Simulation summary

cleavage of adsorbed AlH(CH3)2 to adsorbed Al(CH3)2 plus adsorbed H on Al/Ni-terminated NiAl(110) precovered to 2.4 dmap per nm², 1.64 nm² cell, dmap: 1-dimethylamino-2-propoxide by harmonic transition-state theory on RPBE//rev-vdW-DF2 (remark: the layer rearranges into a higher form than its reference, and a lower one may exist; an adsorbed state may be short-lived; the layer has a lower arrangement that the search missed; only an estimate, as no saddle converged) → log10(k_1/s⁻¹), forward step, T = 200 °C 11.8, log10(k_1/s⁻¹), forward step, T = 300 °C 11.9, log10(k_1/s⁻¹), forward step, T = 400 °C 11.9
N on O's site with added H near the interface of amorphous Al2O3 on β-Ga2O3(-201), 5.9 Å into the β-Ga2O3 from interface 1 by DFT (r2SCAN) (remark: one site in one model; shallow levels aren't counted; its depth differs with its charge) → favored defect charge state with the Fermi level at E_V of β-Ga2O3 1 e, thermodynamically stable charge state with Fermi level at the conduction band edge of β-Ga2O3 0.00 e
clean GaAs(111)B-2×2, reaction SiH4(g) → SiH3* + H* (dissociative adsorption) at two atoms of one trimer (bare As and bare As), 1.66 nm² cell by transition-state theory on HSE06-D3(BJ)//r2SCAN+rVV10 (remark: r2SCAN+rVV10 missed its lab check on barriers; a lower path may exist) → log10(rate/s⁻¹) per free site from the gas at 1 Torr, 400 °C -9.0, log10(rate/s⁻¹) per free site from the gas at 1 Torr, 550 °C -6.7, log10(rate/s⁻¹) per free site from the gas at 1 Torr, 700 °C -5.1, log₁₀ of the first-order rate constant for reaction from the adsorbed state, in s⁻¹, at 400 °C -3.1, log₁₀ of the first-order rate constant for reaction from the adsorbed state, in s⁻¹, at 550 °C -0.4, log₁₀ of the first-order rate constant for reaction from the adsorbed state, in s⁻¹, at 700 °C 1.5
P42/nmc tetragonal Hf0.5Zr0.5O2, Ho on 18.8% of cation sites, compensating O vacancies on 4.69% of O sites, zero external stress, random alloy modelled by one Hf13Zr13Ho6O61 SQS by r2SCAN+rVV10 (remark: the tetragonal cell is distorted, and is tetragonal only on average; nearer to cubic than to tetragonal) → ECN of O 3.5, average bond length of O 2.169 Å
fluorinated monoclinic HfO2(001), with 7.6 bridging F per nm², N atom (bonded to 2 H and N, and to Hf of the surface; donating an H bond to F; one of 2 alike) of intact adsorbed N2H4, coverage 0.95 per nm² by r2SCAN ΔSCF on r2SCAN+rVV10 geometries (remark: not checked against measurements; one of several forms of this termination; the surface is metastable, as it has a lower form) → ΔE_B(N 1s) relative to N coordinated by 2 H and one N in N2H4 gas 1.16 eV, initial-state contribution to the N 1s core-level shift relative to N bonded to 2 H and N in gas-phase N2H4 2.96 eV, N 1s BE shift due to final-state effects (ref. N bound to 2 H and N in N2H4 vapour) -1.80 eV
otherwise H-covered Ge(001) with a (2×1) reconstruction, reaction CH3* + H* → CH4(g) (recombinative desorption) at facing atoms of two dimer rows (Ge-CH3 and Ge-H), 2.56 nm² supercell by rev-vdW-DF2//r2SCAN+rVV10 (remark: r2SCAN+rVV10 missed its lab check on barriers) → E_act 1.97 eV, reverse activation energy from the adsorbed products 0.94 eV
α-Al2O3 with a hydroxylated (0001) facet carrying terminal OH at 5.1 nm⁻² and bridged OH at 5.1 nm⁻², O atom (bonded to H and C; accepting an H bond from O, donating an H bond to O) of intact adsorbed acetylacetone (enol), θ = 0.73 nm⁻² by HSE06 ΔSCF on r2SCAN+rVV10 geometries (remark: a bond of the surface opens) → O 1s binding energy (referenced to the vacuum level of the adsorbate-free surface, calibrated to one measured line) 539.47 eV, O 1s BE shift from the substrate signal 2.98 eV
cubic GaAl3P4 [#215], substitutional Ba impurity at the Ga site, atomically ordered alloy, growth limit most favourable to defect formation, barium and gallium chemical potentials of -2.41 and -0.74 eV, respectively, measured from the elements by r2SCAN with HSE06 band edges (remark: not converged with the cell's size; not checked against measurements) → energy of formation for net charge +1 with the electron chemical potential at the VBM 3.38 eV, energy of formation for net charge 0 with the electron chemical potential at the VBM 3.84 eV, energy of formation for net charge -1 with the electron chemical potential at the VBM 4.92 eV, defect formation energy E^f for a mid-gap Fermi level 3.76 eV
gas-phase abstraction Ir(acac)3 + OH → Ir(CH3C(O)CHC(CH2)O)(acac)2 + H2O, acac: acetylacetonate by transition-state theory with Eckart tunneling on PBE0-D3(BJ)//ωB97X-D3(BJ) (remark: not checked against measurements) → decadic logarithm of the reaction rate constant in cm³ per molecule per second at 100 °C in the high-pressure limit -10.4, decadic logarithm of the reaction rate constant in cm³ per molecule per second at 200 °C in the high-pressure limit -10.9, decadic logarithm of the reaction rate constant in cm³ per molecule per second at 300 °C in the high-pressure limit -11.2, decadic logarithm of the reaction rate constant in cm³ per molecule per second at 400 °C in the high-pressure limit -11.4
diamond cubic Si, pair made of a substitutional As atom and a substitutional Pt atom, lowest formation energy configuration for each q by hybrid DFT (HSE06) → P_min (q = 0), lowest principal value of the elastic dipole tensor P_ij (P > 0 for expansion) -8.1 eV, intermediate eigenvalue of the elastic dipole tensor in charge state 0 (positive for lattice expansion) -0.6 eV, maximum eigenvalue of the elastic dipole tensor P_ij for q = 0 (positive = expansive) 9.3 eV
amorphous oxide of In and Zn in the atomic ratio 1:3, Zn atom (bonded to 4 O; 3.96 Å from the defect) at an O vacancy (charge 0; the missing O was bonded to 3 In and 1 Zn; nearest metals In at 1.8 Å, In at 2.0 Å, Zn at 2.5 Å, In at 2.7 Å and In at 3.5 Å) by DFT (r2SCAN) (remark: such values missed their lab check; a learned potential made the glass; it may ionize in a larger cell; the sign means little, as η is near 1) → C_Q (e²qQ/h) of ⁶⁷Zn 22.9 MHz, quadrupolar asymmetry 0.91
stack of α-In2Se3-type Ga2Se3 (fourfold side down), α-In2Se3-type Ga2Se3 (fourfold side up) and α-In2Se3-type Ga2Se3 (fourfold side down) (bottom to top) in AbBcA BcAaB AbBcA stacking, stacking order: bottom → top, anions: uppercase by rev-vdW-DF2 (remark: not checked against measurements; sensitive to the choice of valence shells) → binding energy per interface between layers 16.88 meV Å⁻²
ZnTe [F-43m], vanadium (V, which isn't a vacancy) on Zn's site by DD-RSH-CAM → V–Te nearest-neighbour bond length for charge +1 2.64 Å, magnitude of the V displacement from its lattice site for defect charge +1 0.08 Å, V–Te nearest-neighbour bond length for charge 0 2.71 Å, magnitude of the V displacement from its lattice site for defect charge 0 0.14 Å, V–Te nearest-neighbour bond length for charge -1 2.67 Å, magnitude of the V displacement from its lattice site for defect charge -1 0.12 Å
amorphous oxide of In and Ga in the atomic ratio 2:1, O atom (bonded to 2 In and 2 Ga; 3.28 Å from the defect) at interstitial H (charge +1; as a hydroxyl; nearest metals In at 2.6 Å, In at 2.6 Å, In at 2.8 Å, Ga at 2.8 Å and Ga at 3.0 Å) by DFT (r2SCAN) (remark: not checked against measurements; a learned potential made the glass; without the cell's charged background, about 0.2 eV higher per unit of positive charge; with the core hole its sign may differ) → initial-state oxygen 1s core-electron binding energy minus its mean value in the film without defects 0.28 eV, initial-state chemical shift of the O 1s XPS binding energy from the same atom's defect-free value 0.20 eV
N on As's site with added H near the interface of Al2O3 on As-terminated In0.5Ga0.5As(001), depth 3.8 Å in the In0.5Ga0.5As, upper As-terminated (001) face against Al2O3, interface 1 by hybrid DFT (HSE06) (remark: one site in one model; not checked against measurements) → E_b,H (positive if bound) w.r.t. interstitial H 9.1 Å into In0.5Ga0.5As at E_F = E_V(In0.5Ga0.5As) 1.63 eV, binding energy of H (positive for bound) referenced to the H interstitial 9.1 Å deep in In0.5Ga0.5As, E_F at midgap of In0.5Ga0.5As 1.63 eV, H binding energy, interstitial reference 9.1 Å into the In0.5Ga0.5As (positive = bound), n-type limit with E_F at the In0.5Ga0.5As CBM 1.63 eV
tetragonal (P42/nmc) HfO2 with Ba on 6.25% of the cation sites and W on 6.25% of the cation sites, stress-free, one quasi-random Hf28Ba2W2O64 cell by r2SCAN+rVV10 (remark: this method missed its lab check; the tetragonal cell is distorted, and is tetragonal only on average) → average clamped static dielectric constant 34.6, ε_min^S (static, smallest principal value) 23.3, intermediate principal static dielectric constant at constant strain 35.8, maximum principal value of the clamped static dielectric tensor (constant strain) 44.8